PET-OMAD-S (machine-learned potential) predicts that SrCuAs (space group P6_3/mmc) has a bulk modulus of 60 GPa.